Simulation summary

crystal & case & functional & remark & dissociation energy at 0 K [eV] \\
\hline
BCl → B + Cl (gas phase) & - & ωB97M-V//ωB97X-D3(BJ) & not checked against measurements & 5.34 \\
the gas-phase dissociation GaMe(OtBu) → Ga(OtBu) + CH3 & - & B2GP-PLYP-D3(BJ)//ωB97X-D3(BJ) & not checked against measurements & 0.86 \\
gas-phase dissociation ZnMe(NiPr2) → ZnMe + NiPr2 & - & PBE0-D3(BJ)//ωB97X-D3(BJ) & not checked against measurements & 2.95 \\
gas-phase dissociation EtCHO → CH3CHCHO + H & parent molecule: propanal & ωB97M-V//ωB97X-D3(BJ) & not checked against measurements & 3.77 \\
the gas-phase dissociation SO2I2 → SOI2 + O & - & r²SCAN-D4//ωB97X-D3(BJ) & not checked against measurements & 4.07 \\
the gas-phase dissociation 1-C4H8 → C2H5 + C2H3 & parent molecule: 1-butene & CCSD(T)//ωB97X-D3(BJ) & not checked against measurements & 4.22 \\
gas-phase dissociation BH(NMe3) → B(NMe3) + H & - & B2GP-PLYP-D3(BJ)//ωB97X-D3(BJ) & not checked against measurements; a ground state's spin is unsure & 3.56 \\
cleavage of the AlF–Cl bond in gas-phase AlFCl & - & B2GP-PLYP-D3(BJ)//ωB97X-D3(BJ) & not checked against measurements & 2.89 \\
unimolecular gas-phase decomposition of C$_2$F$_5$COF to CF$_2$CFO + CF$_3$ & parent molecule: pentafluoropropionyl fluoride & PBE0-D3(BJ)//ωB97X-D3(BJ) & not checked against measurements & 3.27 \\
cleavage of the NbF$_3$–O bond in gas-phase NbOF$_3$ & - & PBE0-D3(BJ)//ωB97X-D3(BJ) & not checked against measurements; a ground state's spin is unsure & 7.56 \\
cleavage of the SnHBr–Br bond in gas-phase SnHBr$_2$ & - & ωB97M-V//ωB97X-D3(BJ) & not checked against measurements & 1.87 \\
gas-phase dissociation NiMe2 → NiMe + CH3 & - & ωB97M-V//ωB97X-D3(BJ) & not checked against measurements; a ground state's spin is unsure & 1.81 \\